Computed values

| crystal | symmetry | theory | remark | ΔE_mix vs. Fm-3m Mg2Ge and Fm-3m Mg2Sn [meV/atom] |
|---|---|---|---|---|
| ordered Mg2Sn0.75Ge0.25 | Pm-3m, cubic | HSE | doubtful: it includes the strain energy of another functional's geometry | 12.75 |